Formula  Case  Functional  Remark  E_seg (best site, relative to the matching site in bulk CoSi2, negative if bound) [eV]
Al substituting for Co at the Σ5 (310)[001] symmetric tilt grain boundary in fluorite CoSi2  1.12 solute atoms per nm²  RPBE  not checked against measurements; a lower structure may exist  -1.96